First-principles data

Formula; Symmetry; System; Method; Remark; Reciprocal of the direction-averaged inverse hole effective mass [m_0]
Y2Sr2O5; P4/mmm, no. 123; -; r2SCAN meta-GGA; doubtful; 1.311
ordered Mg0.5Cd0.5Te0.375S0.125Se0.5; P1, no. 1; constrained to the Mg4Pb4Te3SSe4 lattice; r2SCAN meta-GGA; doubtful; 0.473